Calculated properties

crystal  space group  method  frequency of the lowest Γ-point optical mode (negative values denote imaginary frequencies) [1/cm]
IrCoNiSi6  I4mm  PET-OMat-S (machine-learned potential)  102.1
ZnCdS$_2$  P4/mmm, #123  DFT-PBE  -88.63